Calculated properties

Compound & Symmetry & Theory & Result \\
\hline
Sr$_2$N$_2$Cl & No. 15 & DFT (r2SCAN) & magnetic moment per atom 0.00 μB per atom \\
barium bromapatite (Ba$_5$(PO$_4$)$_3$Br) & - & DFT (r2SCAN) & P–O nearest-neighbor distance 1.54 Å; Ba–O nearest-neighbor distance 2.58 Å; Ba–Br nearest-neighbor distance 3.32 Å \\
ErCrO$_4$ & No. 98 & r2SCAN+U & electron band mass 4.10 m_0 \\
Bi$_{14}$PdBr$_{16}$ & No. 2 & r2SCAN shifted to the HSE06 gap + SOC & index of refraction at 589 nm along a principal axis tilted 41° from a 3.23; 589 nm refractive index for polarization 30° off the c-axis 3.59; index of refraction at 589 nm along a principal axis tilted 49° from a 3.73 \\
YAgIn$_2$ & No. 139 & DFT (r2SCAN) & yttrium electric field gradient (V$_{zz}$) 1.17 ×10²¹ V/m²; yttrium electric field gradient (EFG) asymmetry parameter 0.00; silver electric field gradient (V$_{zz}$) -0.37 ×10²¹ V/m²; silver electric field gradient (EFG) asymmetry parameter 0.00 \\
SrPdCuAl$_5$ & No. 44 & DFT (r2SCAN) & shear elastic modulus 56.6 GPa; E-modulus 139 GPa; negative ratio of transverse to axial strain 0.22; theoretical density 4.43 g/cm³; bulk modulus 83.3 GPa; universal elastic anisotropy index 0.08 \\
ScNi$_2$Rh & No. 123 & DFT (r2SCAN) & ρλ figure of merit along the worst transport axis 10.1 ×10⁻¹⁶ Ω m²; transport spin polarisation -9 % \\
La6SbP3S2 & C2/m & r2SCAN+rVV10 & average net Bader charge per La atom 1.65 e; average net Bader charge per Sb atom -1.58 e; average net Bader charge per P atom -1.81 e; average net Bader charge per S atom -1.46 e \\
Sr2Rh3Ir2B4 & Fmmm & DFT (r2SCAN) & strontium electric field gradient (V$_{zz}$) 9.19 ×10²¹ V/m²; strontium electric field gradient (EFG) asymmetry parameter 0.97; size of the Sr NMR quadrupolar coupling C$_Q$ 67.8 MHz; Sr NQR frequency ν$_{NQR}$ (highest line) 10.4 MHz; boron electric field gradient (V$_{zz}$) 0.89 ×10²¹ V/m²; boron electric field gradient (EFG) asymmetry parameter 0.55 \\
TiMoRh$_6$ & No. 123 & DFT (r2SCAN) & size of the Mo NMR quadrupolar coupling C$_Q$ 0.288 MHz; Mo NQR frequency ν$_{NQR}$ (highest line) 0.087 MHz \\
TaNi$_{14}$Cu & No. 123 & DFT (r2SCAN) & size of the Cu NMR quadrupolar coupling C$_Q$ 0.664 MHz; Cu NQR frequency ν$_{NQR}$ (highest line) 0.332 MHz \\
C12H18O5 & P-1 & r2SCAN+rVV10 & 2p-projected electron count per C site in the occupied bands 2.8; mean energy of the filled carbon 2p states measured from the valence band edge -4.33 eV; 1s-projected electron count per H site in the occupied bands 0.7; mean energy of the filled hydrogen 1s states measured from the valence band edge -4.59 eV; 2p-projected electron count per O site in the occupied bands 4.4; mean energy of the filled oxygen 2p states measured from the valence band edge -3.90 eV \\
LaRhPtIn2 & P4/nmm & DFT (r2SCAN) & lanthanum electric field gradient (V$_{zz}$) 1.94 ×10²¹ V/m²; lanthanum electric field gradient (EFG) asymmetry parameter 0.00; size of the La NMR quadrupolar coupling C$_Q$ 9.68 MHz; La NQR frequency ν$_{NQR}$ (highest line) 2.07 MHz; rhodium electric field gradient (V$_{zz}$) 5.78 ×10²¹ V/m²; rhodium electric field gradient (EFG) asymmetry parameter 0.00 \\
Tl$_2$SeS & No. 69 & r2SCAN+rVV10 shifted to the HSE06 gap & RI at 589 nm (along a) 3.93; refractive index along the b axis at 589 nm 3.57; index of refraction along c at a wavelength of 589 nm 3.84 \\
Ba2CaFeO6 & Fm-3m & r2SCAN+U & perceptual lightness L* 58; a* coordinate in CIELAB color space -5; b* coordinate in CIELAB colour space -12; metric chroma C*$_{ab}$ 13 \\
Au$_3$Sb$_2$ & No. 164 & DFT (r2SCAN) & 5d-projected electron count per Au site in the occupied bands 9.7; DOS-weighted average of E − E$_F$ over occupied Au 5d states -4.62 eV; 5s-projected electron count per Sb site in the occupied bands 1.9; DOS-weighted average of E − E$_F$ over occupied Sb 5s states -9.33 eV; 5p-projected electron count per Sb site in the occupied bands 3.4; DOS-weighted average of E − E$_F$ over occupied Sb 5p states -3.64 eV \\